Calculated properties

MACE-MPA-0 (machine-learned potential) run on CeO₂ in I4₁/amd, no. 141 finished: E_f = -3.47 eV per atom [measured: CeO2 (Fm-3m): formation enthalpy -1088.7 kJ/mol (298 K)]
LDA run on YLa₃Se₄ in Pm3̄m, no. 221 finished: E_f = -1.99 eV per atom
PET-OMAD-S (machine-learned potential) run on InGaAsBi in R3m, no. 160 finished: E_f = -0.07 eV per atom
SCAN run on NbTaY₂O₈ in P1̄, no. 2 (remark: doubtful: it includes the strain energy of another functional's geometry) finished: E_f = -3.48 eV per atom
LDA run on CoPtSi2 in Pmc21 (remark: doubtful: it includes the strain energy of another functional's geometry) finished: E_f = -0.73 eV per atom
revPBE run on ordered Hf₀.₅Ti₀.₅Si in Pmn2₁, no. 31 (remark: doubtful: it includes the strain energy of another functional's geometry) finished: E_f = -0.77 eV per atom
PBE+D3(BJ) run on RbCs₅O₆ in Imm2, no. 44 finished: E_f = -1.10 eV per atom
PBE+D3(BJ) run on ordered GaTe₀.₅Se₀.₅ in R3m, no. 160, two-dimensional structure, 1-layer finished: E_f = -0.34 eV per atom
WC run on ZrN in P6₃/mmc, no. 194 (remark: doubtful: it includes the strain energy of another functional's geometry) finished: E_f = -1.91 eV per atom [measured: ZrN (Fm-3m): formation enthalpy -368.4 kJ/mol (298 K)]
PET-OMAD-S (machine-learned potential) run on orthorhombic IrSi finished: E_f = -0.73 eV per atom [measured: formation enthalpy -134 kJ/mol, or -0.694 eV/atom (298 K)]
PET-OMat-S (machine-learned potential) run on Al₂Ga₃BAsSb₅ in Cm, no. 8 finished: E_f = -0.02 eV per atom
PET-MAD-S 1.6 (machine-learned potential) run on Al₃CuAg in P3m1, no. 156 finished: E_f = -0.05 eV per atom
LDA run on stishovite (SiO₂) in P4₂/mnm, no. 136 (remark: doubtful: it includes the strain energy of another functional's geometry) finished: E_f = -3.06 eV per atom [measured: formation enthalpy -874.4 kJ/mol, or -3.0207 eV/atom (stishovite, 298 K)]
PET-OMat-S (machine-learned potential) run on ReVSe₄, two-dimensional structure finished: E_f = -0.56 eV per atom
PW91 run on SnSb in P4/mmm finished: E_f = 0.04 eV per atom
r²SCAN run on ordered Si₀.₅Ge₀.₂₅Sn₀.₂₅ in P3m1, no. 156 (remark: doubtful: it includes the strain energy of another functional's geometry) finished: E_f = 0.16 eV per atom
MACE-MPA-0 (machine-learned potential) run on W3MoSi8 in Cmmm finished: E_f = -0.40 eV per atom
AM05 run on Ni₃Co₂Fe in P4mm, no. 99 (remark: doubtful: it includes the strain energy of another functional's geometry) finished: E_f = 0.00 eV per atom
PET-OMat-S+D3(BJ) (machine-learned potential) run on Mo2S2SeTe in Cm finished: E_f = -0.73 eV per atom
PET-MAD-S 1.6 (machine-learned potential) run on ZnHg₂S₃ in Imm2, no. 44 finished: E_f = -0.48 eV per atom
PBEsol run on Pt₂Cu₃La in P6/mmm, no. 191 finished: E_f = -0.51 eV per atom
SevenNet-0 (machine-learned potential) run on Zr2TaRuO8 in Imm2 finished: E_f = -2.64 eV per atom
LDA run on In4AsP2N in P-42m finished: E_f = -0.10 eV per atom
PBE run on PtRb₂C₂ in P3̄m1, no. 164 finished: E_f = -0.12 eV per atom